{"compound": "bare Ru(0001) substrate", "system": "ordered monolayer of the alcohol C10H5F17O (R-OH → RO* + ½ H2, R = 1H,1H,2H,2H-perfluorodecyl), areal density 3.17 nm⁻², 2-molecule supercell", "method": "BEEF-vdW on rev-vdW-DF2 geometries", "remark": "not checked against measurements", "reaction energy per molecule (from the uncoated surface and the gas, negative if favourable) [eV]": -1.25, "work function of the uncoated surface [eV]": 5.24}